First-principles data

crystal, space group, theory, result
Ga3Ba6O, "P21, #4", DFT-r2SCAN, barium 5d density of states at the Fermi energy per eV per barium atom 0.28; gallium 4s density of states at the Fermi energy per eV per gallium atom 0.010; gallium 4p density of states at the Fermi energy per eV per gallium atom 0.32; oxygen 2p density of states at the Fermi energy per eV per oxygen atom 0.025
Pt2ScB, "P6222, #180", DFT-r2SCAN, scandium 3d density of states at the Fermi energy per eV per scandium atom 0.34; platinum 5d density of states at the Fermi energy per eV per platinum atom 0.058; boron 2p density of states at the Fermi energy per eV per boron atom 0.088
WTi3, "P21/m, #11", DFT-r2SCAN, titanium 3d density of states at the Fermi energy per eV per titanium atom 1.40; tungsten 5d density of states at the Fermi energy per eV per tungsten atom 0.67
Ta5S8, "C2/m, #12", r²SCAN+rVV10, tantalum 5d density of states at the Fermi energy per eV per tantalum atom 0.35; sulfur 3p density of states at the Fermi energy per eV per sulfur atom 0.073
Zn5Cu4Si, "C2/m, #12", DFT-r2SCAN, copper 3d density of states at the Fermi energy per eV per copper atom 0.083; zinc 3d density of states at the Fermi energy per eV per zinc atom 0.007; silicon 3p density of states at the Fermi energy per eV per silicon atom 0.45
InCu2GeTe4, "I-42m, #121", r²SCAN+rVV10, copper 3d density of states at the Fermi energy per eV per copper atom 0.20; indium 5s density of states at the Fermi energy per eV per indium atom 0.045; indium 5p density of states at the Fermi energy per eV per indium atom 0.15; germanium 4s density of states at the Fermi energy per eV per germanium atom 0.63; germanium 4p density of states at the Fermi energy per eV per germanium atom 0.058; tellurium 5s density of states at the Fermi energy per eV per tellurium atom 0.023
AlLaBa, "Cmcm, #63", DFT-r2SCAN, barium 5d density of states at the Fermi energy per eV per barium atom 0.90; lanthanum 5d density of states at the Fermi energy per eV per lanthanum atom 0.82; lanthanum 4f density of states at the Fermi energy per eV per lanthanum atom 0.067; aluminum 3p density of states at the Fermi energy per eV per aluminum atom 0.37
η-Ti3N2, "R-3m, #166", DFT-r2SCAN, titanium 3d density of states at the Fermi energy per eV per titanium atom 0.50; nitrogen 2p density of states at the Fermi energy per eV per nitrogen atom 0.070
Mo2V3B6, "Cmmm, #65", DFT-r2SCAN, vanadium 3d density of states at the Fermi energy per eV per vanadium atom 1.15; molybdenum 4d density of states at the Fermi energy per eV per molybdenum atom 0.70; boron 2p density of states at the Fermi energy per eV per boron atom 0.082
Ir2TbSi2, "I4/mmm, #139", DFT-r2SCAN, terbium 5d density of states at the Fermi energy per eV per terbium atom 0.59; iridium 5d density of states at the Fermi energy per eV per iridium atom 0.31; silicon 3p density of states at the Fermi energy per eV per silicon atom 0.19
PdNi3LaB, "P6/mmm, #191", DFT-r2SCAN, lanthanum 5d density of states at the Fermi energy per eV per lanthanum atom 0.51; lanthanum 4f density of states at the Fermi energy per eV per lanthanum atom 0.048; nickel 3d density of states at the Fermi energy per eV per nickel atom 0.35; palladium 4d density of states at the Fermi energy per eV per palladium atom 0.19; boron 2p density of states at the Fermi energy per eV per boron atom 0.25
Zn3Ag2Sc3, "P-62m, #189", DFT-r2SCAN, scandium 3d density of states at the Fermi energy per eV per scandium atom 1.33; silver 4d density of states at the Fermi energy per eV per silver atom 0.058; zinc 3d density of states at the Fermi energy per eV per zinc atom 0.009
GaLa4SeS2, "P2/m, #10", r²SCAN+rVV10, lanthanum 5d density of states at the Fermi energy per eV per lanthanum atom 0.62; lanthanum 4f density of states at the Fermi energy per eV per lanthanum atom 0.13; gallium 4s density of states at the Fermi energy per eV per gallium atom 0.003; gallium 4p density of states at the Fermi energy per eV per gallium atom 0.61; selenium 4p density of states at the Fermi energy per eV per selenium atom 0.058; sulfur 3p density of states at the Fermi energy per eV per sulfur atom 0.065
Ga7Mg2, "P-31m, #162", DFT-r2SCAN, gallium 4s density of states at the Fermi energy per eV per gallium atom 0.10; gallium 4p density of states at the Fermi energy per eV per gallium atom 0.28
Ta2NbSe4S2, P3m1, r²SCAN+rVV10, tantalum 5d density of states at the Fermi energy per eV per tantalum atom 0.79; niobium 4d density of states at the Fermi energy per eV per niobium atom 1.53; selenium 4p density of states at the Fermi energy per eV per selenium atom 0.13; sulfur 3p density of states at the Fermi energy per eV per sulfur atom 0.16
Ti3Zn2Al4, C2/m, DFT-r2SCAN, titanium 3d density of states at the Fermi energy per eV per titanium atom 0.92; zinc 3d density of states at the Fermi energy per eV per zinc atom 0.014; aluminum 3p density of states at the Fermi energy per eV per aluminum atom 0.099
Al3Ga4ZnBa2, "P-4m2, #115", DFT-r2SCAN, barium 5d density of states at the Fermi energy per eV per barium atom 0.28; zinc 3d density of states at the Fermi energy per eV per zinc atom 0.013; gallium 4s density of states at the Fermi energy per eV per gallium atom 0.052; gallium 4p density of states at the Fermi energy per eV per gallium atom 0.38; aluminum 3p density of states at the Fermi energy per eV per aluminum atom 0.21
CrLaSi2, "Cmcm, #63", DFT-r2SCAN, lanthanum 5d density of states at the Fermi energy per eV per lanthanum atom 0.28; lanthanum 4f density of states at the Fermi energy per eV per lanthanum atom 0.11; chromium 3d density of states at the Fermi energy per eV per chromium atom 0.49; silicon 3p density of states at the Fermi energy per eV per silicon atom 0.20
Mg17PdAl11, Cm, DFT-r2SCAN, palladium 4d density of states at the Fermi energy per eV per palladium atom 0.16; aluminum 3p density of states at the Fermi energy per eV per aluminum atom 0.32
GaTiCu2, "F-43m, #216", DFT-r2SCAN, copper 3d density of states at the Fermi energy per eV per copper atom 0.14; titanium 3d density of states at the Fermi energy per eV per titanium atom 1.31; gallium 4s density of states at the Fermi energy per eV per gallium atom 0.013; gallium 4p density of states at the Fermi energy per eV per gallium atom 0.30
ZnNb2Hf2, "I4/mmm, #139", DFT-r2SCAN, hafnium 5d density of states at the Fermi energy per eV per hafnium atom 1.09; niobium 4d density of states at the Fermi energy per eV per niobium atom 0.98; zinc 3d density of states at the Fermi energy per eV per zinc atom 0.023
WBi2YO8, "Cmmm, #65", DFT-r2SCAN, yttrium 4d density of states at the Fermi energy per eV per yttrium atom 0.041; bismuth 6s density of states at the Fermi energy per eV per bismuth atom 0.38; bismuth 6p density of states at the Fermi energy per eV per bismuth atom 0.035; tungsten 5d density of states at the Fermi energy per eV per tungsten atom 0.13; oxygen 2p density of states at the Fermi energy per eV per oxygen atom 0.30
AgZr2Mg2, "I4/mmm, #139", DFT-r2SCAN, zirconium 4d density of states at the Fermi energy per eV per zirconium atom 1.03; silver 4d density of states at the Fermi energy per eV per silver atom 0.025
Ir3Rh12Cr, "P4/mmm, #123", DFT-r2SCAN, chromium 3d density of states at the Fermi energy per eV per chromium atom 0.88; rhodium 4d density of states at the Fermi energy per eV per rhodium atom 0.99; iridium 5d density of states at the Fermi energy per eV per iridium atom 1.07